Computed values

| formula | case | functional | remark | core-level Ga 2p binding-energy shift (relative to its element's mean in the defect-free film) [eV] |
|---|---|---|---|---|
| amorphous InGaZnO4 (cooled at 270 K/ps) | Ga atom (neighbours O at 1.86, 1.90 and 1.91 Å; H at 1.67 and 2.05 Å; nearest metal Zn at 3.17 Å; 1.67 Å from the defect) at an O vacancy holding two H (charge 0; as two H on metals; the missing O was bonded to 1 In, 1 Ga and 2 Zn; nearest metals Ga at 1.8 Å, Zn at 2.0 Å, In at 2.2 Å, Zn at 2.3 Å and In at 3.6 Å) | HSE06 ΔSCF on r2SCAN geometries | not checked against measurements; a learned potential made the glass | 0.39 |